## CaGeO3 (I41/a), at 300 K
r2SCAN results
lattice thermal conductivity within one 100 nm grain (a): 3.3 W/(m K)
lattice thermal conductivity within one 100 nm grain (b): 3.3 W/(m K)
lattice thermal conductivity within one 100 nm grain (c): 3.2 W/(m K)